Computed values

When Mg on Hf's site next to Ta on Hf's site in monoclinic HfO2 (P21/c) (in its lowest form at each charge) is calculated with DFT (r2SCAN) (remark: not checked against measurements), the relaxation volume (charge -2, Fermi level at the valence band top) is 1.1 Å³ and the relaxation volume (charge -2, Fermi level at the conduction band bottom) is -0.6 Å³.